Simulation summary

## rhombohedral ordered Si2.5Ge1.5C (R3m, no. 160)
MACE-MPA-0 (machine-learned potential) results
bulk modulus B: 79 GPa